Calculated properties

PBEsol predicts that Ca2CdZnSe4 in R3m has a formation enthalpy of -1.10 eV atom⁻¹.
PBEsol predicts that Ba3MgC4N8 in R-3m has a one-third of the trace of the high-frequency dielectric tensor of 3.438, a direction-averaged n(0) of 1.854 and a n_e − n_o of 0.402.
r²SCAN predicts that Li2PbGeS3Se in Cm (remark: without LO-TO splitting) has a highest Γ-point phonon frequency of 387 1/cm.
PBEsol+D3 gives BaAu2SiSe4 in I222 a hole effective mass (harmonic mean over directions) of 0.498 m0.
optB88-vdW gives Ca3STe2 in P-3m1, no. 164 a calculated minimum direct energy gap of 2.517 eV.
HSE06 gives SnY3Mg2 in P-3m1, no. 164 (remark: without LO-TO splitting) a highest Γ-point phonon frequency of 246 1/cm.
PBEsol gives Rh5Cu in P4/mmm (at 4 GPa) (remark: without LO-TO splitting) a highest Γ-point phonon frequency of 266 1/cm.
Stillinger-Weber (force field) predicts that ordered Hg0.5Zn0.5S0.25Te0.75 in Pm, no. 6 has a lowest optical phonon frequency at Γ (imaginary shown as negative) of 32.04 1/cm.
LDA predicts that YBiO2F2 in P-4m2 has a cell volume per atom of 13.3 Å3/atom.
r²SCAN predicts that tin monocarbide in P4_2/mnm, no. 136 ([001] axis strained uniaxially by +0.5%) has a lowest optical phonon frequency at Γ (imaginary shown as negative) of 49.79 1/cm.
PBEsol predicts that LuCoIrGe2 in I-4m2 (+0.75% biaxial strain in the (001) plane) (remark: without LO-TO splitting) has a highest Γ-point phonon frequency of 306 1/cm.
HSE03 gives MoNiAl2 in Fm-3m a calculated band gap E_g of 0.00 eV.
PBEsol predicts that Pd2TlRbCs2S4 in Cm, no. 8 (+3.38% shear, axes [001] and [010]) (remark: doubtful) has a static k value of 15.2.
rSCAN predicts that In5NP4 in R3m, no. 160 (remark: doubtful: it includes the strain energy of another functional's geometry) has a formation enthalpy of -0.21 eV atom⁻¹.
HSE06 predicts that AlIn3NSb3 in Amm2, no. 38 (+4.5% shear, axes [010] and [001]) has a calculated band gap E_g of 0.00 eV.
r²SCAN gives Ga2Ag2Ba in I4/mmm, no. 139 a formation enthalpy of -0.32 eV atom⁻¹.
HSE06+BSE gives Sc7YSr4O16 in Pm, no. 6 an index of refraction at 589 nm (excitons included) of 2.108.
r²SCAN gives InCd2AgSe2S2 in Fmm2, no. 42 (using the NaCd2InSe2S2 cell parameters) a mean nearest-neighbour distance of 2.572 angstrom and a mean distance between the silver site and the 4 closest atoms of 2.668 angstrom.
PBEsol gives HgAu2GeS2Te2 in C2, no. 5 (using the Ag2HgGeS2Te2 cell parameters) a lowest optical phonon frequency at Γ (imaginary shown as negative) of 15.93 1/cm.
HSE06 predicts that MoTi3Si2 in Fmm2, no. 42 has a cell volume per atom of 14.9 Å3/atom.
rMS-RPBEl gives Co2Sn2Ge in P-3m1 a formation enthalpy of -0.03 eV atom⁻¹.
PBEsol predicts that AlIr2TaCa in I-4m2, no. 119 (using the CaZrIr2Al cell parameters) has a phonon resistivity ρ_ph perpendicular to c at room temperature of 45.57 μΩ·cm, a phonon resistivity ρ_ph parallel to c at room temperature of 39.79 μΩ·cm, a total EPC strength λ of 0.464 and an electronic MFP λ_e (T = 300 K) of 3.898 nm.
HSE06 gives Hf2SrPb2O7 in I4/mmm, no. 139 (remark: without LO-TO splitting) a highest Γ-point phonon frequency of 749 1/cm.
HSE06 predicts that Ge7C in Amm2 (+0.8% biaxial strain in the (001) plane) has a calculated band gap E_g of 0.00 eV.
PBE0 gives Bi2MgSrRb2 in P-4m2, no. 115 a lowest optical phonon frequency at Γ (imaginary shown as negative) of 44.18 1/cm.
HSE06 gives zirconium disilicide in Cmcm, no. 63 (ε_biax = -3% in the (001) plane) a density of states N(E) averaged over approximately E_F ± 0.2 eV of 0.161 states/eV per atom, an E(ε) − E(0) of 26.04 meV per atom and a mean biaxial stress (tension positive) of -8.879 GPa.
r²SCAN gives Ti3Se2S4 in C2/m, no. 12 (2 GPa) a calculated band gap E_g of 0.00 eV.
r²SCAN predicts that MoGe2C3 in P3m1, no. 156 has a formation enthalpy of 0.48 eV atom⁻¹.
SCAN predicts that RhTa in P4/mmm, no. 123 has a density of states N(E) averaged over approximately E_F ± 0.4 eV of 0.733 states/eV per atom.
WC predicts that ordered Ta0.5Nb0.5CuSi2 in P4mm, no. 99 has a formation enthalpy of -0.46 eV atom⁻¹.
PET-OMat-S (machine-learned potential) predicts that Al3Co4Ge in P4/mmm, no. 123 has a lowest optical phonon frequency at Γ (imaginary shown as negative) of 101.4 1/cm.
LDA (VWN) predicts that PdRhAs in F-43m, no. 216 has a density of states N(E) averaged over approximately E_F ± 0.2 eV of 0.611 states/eV per atom and an average Fermi velocity of 4.125 10⁵ m/s.